Simulation summary

CH2CH2I adsorbed on Mo(110); rev-vdW-DF2 (remark: some starts fell apart, so it may be short-lived); closest C(ads)–Mo(surf) contact 2.29 Å; closest H(ads)–Mo(surf) contact 2.10 Å; longest intra-adsorbate C-H bond length 1.15 Å; adsorbate C–C bond length 1.51 Å; C–I bond length in the adsorbate 2.23 Å